Calculated properties

HfO₂:Ti (12.5 cat%) in the monoclinic P21/c phase, 0% biaxial strain relative to the polar phase's (111) plane, lowest-energy orientation for this phase, one Hf₂₈Ti₄O₆₄ SQS cell by r2SCAN meta-GGA (remark: not checked against measurements; the monoclinic phase is strongly distorted) → tr(ε^S)/3 (static, relative) 29.6, low-frequency clamped dielectric constant normal to the film, long axis at about 55° and twofold axis at about 55° to the normal, normal within its acute angle 25.6, average high-frequency dielectric constant ε∞ 4.76, lowest principal static κ at fixed strain 17.3, middle principal static relative permittivity at fixed strain 29.0, highest principal component of the static clamped-strain permittivity 42.6
Pd_ads on free-standing monolayer penta-PdS₂ by r²SCAN+rVV10 with spin–orbit coupling (remark: such values missed their lab check) → (+/0) defect level above the top of the valence band -0.25 eV, donor ionization energy (+/0) 1.66 eV, position of the +1/0 defect transition level relative to E_vac -5.99 eV, acceptor ionization energy (0/−) 1.50 eV, (0/−) defect level below the bottom of the conduction band -0.09 eV, position of the 0/-1 defect transition level relative to E_vac -4.24 eV
O substitutional at the S site of freestanding single-layer GaS by r²SCAN+rVV10 with spin–orbit coupling (remark: such values missed their lab check) → acceptor ionization energy (0/−) 3.04 eV, (0/−) defect level below the bottom of the conduction band -0.24 eV, position of the 0/-1 defect transition level relative to E_vac -3.45 eV
4H-SiC (P6₃mc, hexagonal), substitutional boron impurity at the carbon site (B(C)), 4H polytype, charge +1, spin 1, on the quasi-cubic site of C, about Cs symmetry, nucleus: C with 4 Si at 1.89 to 1.90 Å, 3.08 Å from the atom with the most spin, mean of 2 alike by r²SCAN on HSE06 geometries (remark: the ground state is unsure; in a test radical the isotropic part was over 25% off the all-electron value) → isotropic ¹³C hyperfine coupling constant 10.3 MHz, dipolar part of the ¹³C hyperfine interaction, (A∥ − A_iso)/2 4.85 MHz
α-quartz SiO2(0001) with 9.7 F per nm², recoil ejection of SiF2 from the surface, 1.44 nm² cell, 0 K, initial velocity along the outward normal given to the whole SiF₂ unit, which is anchored by 2 Si-O bonds and whose Si sits 1.29 Å below the top atom by HSE06 on r²SCAN geometries (remark: not checked against measurements) → energy to remove a neutral SiF₂ fragment to infinity without any relaxation 10.26 eV
gas-phase dissociative ionization e⁻ + SiH(OEt)2 → Si(OEt)2 + H⁺ + 2 e⁻ by CCSD(T)//ωB97X-D3(BJ) (remark: not checked against measurements) → 0 K thermochemical threshold energy 15.29 eV
ZB GaAs, iridium interstitial defect (Irᵢ), total magnetic moment 1 μB for q = 0 and 0 μB for q = -1 by HISS → mass-weighted lattice relaxation ΔQ between the 0 and -1 charge states 5.68 amu^½ Å, largest single-atom relaxation between charge states 0 and -1 0.32 Å
fluorinated anatase TiO2(001), with 4.7 terminal F per nm², band of the Ti-F stretch of F bonded to Ti (6 modes per cell), supercell cross-section 1.3 nm² by DFT (PBEsol) (remark: such values missed their lab check in r2SCAN+rVV10; the real surface's full reconstruction is left out) → intensity-weighted centroid of the harmonic frequencies 797 cm-1
V_Si near the HfO₂/Si(001) interface, at a depth of 1.7 Å in the Si from interface 1, between its upper (001) surface and HfO₂, site bound to 4 Si by HSE06 hybrid DFT (remark: one site in one model; this method missed its lab check) → isotropic 29Si hyperfine splitting constant of the atom bearing the most spin density, in the -1 charge state -551.3 MHz
β-Si₃N₄ (P6₃/m, hexagonal), vacancy-hydrogen pair (V(N)–Hᵢ), charge -1, spin 1/2, on the N site with 3 Si at a mean 1.74 Å, about C1 symmetry, nucleus: N with 3 Si at 1.71 to 1.77 Å, 3.91 Å from the atom with the most spin by r²SCAN on HSE06 geometries (remark: this charge is never the stable one) → e²Qq/h (¹⁴N) -2.46 MHz, ∫(ρ↑ − ρ↓) dV over the atom's Voronoi cell 0.043 electrons
Cu (Fm3̄m, cubic), substitutional manganese dopant (Mn(Cu)) by r2SCAN meta-GGA → Ω_rel (supercell size: 216 sites) 3.6 Å3, d_min(defect–Cu) 2.56 Å, QTAIM charge of the Mn defect atom 0.71 e, local magnetic moment of the Mn defect atom, positive when parallel to the cell's total moment 3.88 μ_B
monoanion [WO₂(HPO₄)(OH)(H₂O)₂]⁻ in water solution, distorted octahedral, singlet, ligand bound by 1 phosphoryl O, protonated at phosphoryl O; ligand, in any protonation state: phosphate by ωB97M-V/SMD//B3LYP-D4 with no outer waters → q_IAO(W) 2.05 e, partial charge of the coordinated HPO₄ group in the intrinsic atomic orbital basis -1.35 e, mean intrinsic atomic orbital (IAO) charge per oxo group -0.72 e, average IAO charge per water ligand 0.08 e, hydroxide ligand IAO charge -0.42 e, maximum hydrogen IAO charge 0.431 e
vacancy-compensated Zn-doped Pca2₁ ZrO₂, Zn on 6.25% of cation sites and vacancies on 3.12% of O sites, zero external stress, single Zr₃₀Zn₂O₆₂ SQS cell, concerted ferroelectric switching by O migration across the cation layers via Pbcm by r²SCAN+rVV10 (remark: this method missed its lab check; includes an atom's hop to another site; real films switch at far lower fields) → intrinsic coercive field for forward switching, from the steepest slope of the energy path 19.5 MV/cm, intrinsic switching field from the maximum slope of the energy path, backward 10.8 MV/cm
aqueous conversion of [Sn(CH3N5)(OH)(H2O)2]⁺ (distorted seesaw, singlet, ligand bound by 1 ring N, protonated at ring N) to [Sn(CH3N5)(OH)(H2O)]⁺ (trigonal pyramidal, singlet, ligand bound by 1 ring N, protonated at ring N), balanced by liquid water; ligand, in any protonation state: 5-aminotetrazolate by LC-ωPBE-D3(BJ)/SMD//B3LYP-D4 with no outer waters (remark: not checked against measurements) → standard Gibbs free energy change at 25 °C -4.4 kJ/mol
atomic O adsorbed on bare θ-TaN(0001), ending in Ta, coverage of 1.12 nm⁻² by RPBE (remark: the surface is metastable, as it has a lower form) → shortest bond from adsorbate O to surface Ta 2.06 Å
EtSH adsorbed on bare β-Ga2O3(010), molecularly adsorbed at 0.73 per nm² by HSE06-D3//r²SCAN+rVV10 (remark: not checked against measurements; the surface is metastable, as it has a lower form; at best metastable, as a reacted form is lower in r2SCAN+rVV10) → energy of adsorption, negative when adsorption is favorable -1.68 eV
vacancy of S beside a vacancy of S across the layer in free-standing monolayer 2H-MoS2 by r²SCAN+rVV10 with spin–orbit coupling (remark: such values missed their lab check) → (+/0) defect level above the top of the valence band -0.35 eV, donor ionization energy (+/0) 2.08 eV, position of the +1/0 defect transition level relative to E_vac -6.48 eV, acceptor ionization energy (0/−) 1.48 eV, (0/−) defect level below the bottom of the conduction band 0.25 eV, position of the 0/-1 defect transition level relative to E_vac -4.65 eV
T-phase (P4mm) PbZr₀.₅Ti₀.₅O₃ (001) layer between two grounded Ag (001) contacts, 17 cation planes thick, ending in (Zr,Ti)O2, ordered alloy, fcc Ag strained to fit the film, abrupt single-domain model, at the interface that the polarization points away from by r²SCAN+rVV10 (remark: not checked against measurements) → vertical distance between the outermost film cations and the electrode's surface plane 2.58 Å, first-layer buckling of the electrode 0.00 Å, Bader charge per unit area of the electrode half nearer the interface 2.09 e/nm², average net charge on the film's outermost oxygen atoms from Bader analysis -1.22 e, Δz_max of the film's O beyond its outermost cations 0.34 Å
bare Rh(111), C atom (bonded to 2 H and O, and to Rh of the surface) of intact adsorbed HCHO, coverage 1.01 per nm² by RPBE ΔSCF on r²SCAN+rVV10 geometries → C 1s core-level binding energy relative to EF (calibrated against one experimental peak) 284.39 eV
CH₃Br on Mo/N-terminated β-Mo₂N(001) by rev-vdW-DF2 (remark: this method missed its lab check on binding energies) → Gibbs free energy change on adsorption (harmonic) at 200 °C and 10 Pa 0.24 eV, Gibbs free energy change on adsorption (harmonic) at 300 °C and 10 Pa 0.45 eV, Gibbs free energy change on adsorption (harmonic) at 400 °C and 10 Pa 0.66 eV
gas-phase reaction Ir(Me-amd)(C2H4)2 → Ir(Me-amd)(C2H4) + C2H4, Me-amd: N,N'-dimethylacetamidinato by r²SCAN-D4//PBE0-D3(BJ) (remark: not checked against measurements) → bond dissociation enthalpy, ΔH_298 217.9 kJ/mol
the aqueous cleavage of the Si-O bond of SiH3-OH by HF2⁻, 3 further explicit waters, etchant at 1 mol/L, an alternative to the lowest path found, associative path by ωB97M-V/C-PCM//B3LYP-D4 (remark: this method missed its lab check; rough, as a constrained structure stands in for a saddle) → ΔG‡(25 °C, largest rise from reactants or any earlier minimum) 74.0 kJ/mol
free-standing rock-salt (Fm-3m) MgO(100) slab with 8 cation layers, 2×2 supercell, 1 × (O adsorbed as peroxide) per 35 Å² cell on each surface by one-shot HSE06 on r²SCAN+rVV10 orbitals and geometries (remark: not checked against measurements; the k-mesh can miss a band edge) → ionization energy averaged over both surfaces 6.81 eV, depth of the conduction band minimum below the vacuum level, averaged over both faces 1.38 eV, computed band gap (counting any surface states) 5.43 eV
perovskite SrTiO3 with 1 Sc for Ti and 1 Nb for Ti in 4 formula units, lowest arrangement found, stress-free, space group P1 by r²SCAN+rVV10 (remark: not checked against measurements) → effective co-ordination number of titanium 5.8, maximum titanium offset with respect to its site in the ideal structure 0.09 Å, average Sc bond length 2.076 Å, minimum bond length around Sc 2.070 Å, effective co-ordination number of scandium 6, maximum scandium offset with respect to its site in the ideal structure 0.02 Å